Computed values

[optB88-vdW//rev-vdW-DF2] O loss from MoOCl₄* to give MoCl₄* and O* on the Si-terminated (110) facet of Mo₃Si already carrying 5.2 I adatoms per nm², A = 1.35 nm² (remark: the same calculation in rev-vdW-DF2 missed its lab check on clean surfaces' barriers; the layer rearranges into a higher form than its reference, and a lower one may exist; it binds differently on the clean surface): transition-state destabilisation relative to the clean surface, both energies referenced to the gas (positive = less stable) = 2.02 eV
[r2SCAN+rVV10] bismuth adatom on tantalum (110): d_min(adatom–Ta) at the lowest-energy adsorption site = 2.87 Å, adsorption height at the most stable site, measured from the clean surface's topmost atom = 2.28 Å, Bader partial charge at the energetically preferred site = -0.52 e, size of the adatom's Hirshfeld spin moment at its lowest-energy binding site = 0.00 μ_B